Computed values

amorphous SiO$_{2}$ slab bearing 4.1 OH per square nanometer of surface, band of the Si-O stretch of OH bonded to Si (mixed with the Si-O stretch of O bonded to Hf and Si; one mode per cell) at the reacting site before the step (O)2Hf(NEtMe)2* + H2O → (O)2Hf(NEtMe)(OH)* + HNEtMe (earlier: Hf(NEtMe)4 binds at O-H and loses NEtMe as HNEtMe, then the grafted group loses NEtMe as HNEtMe to another O-H), 1.5 nm² cell | rev-vdW-DF2 (remark: such values missed their lab check in r2SCAN+rVV10; one small patch, and a learned potential made the glass) | harmonic frequency: 950 cm⁻¹